With r2SCAN, we obtain for TiCrSi4 [F222, #22] a net spin moment of 0.00 μ_B/atom.
With PBEsol, we obtain for LiSrSnGe [Cmcm, #63] a room-temperature resistivity of 25.0 μΩ-cm.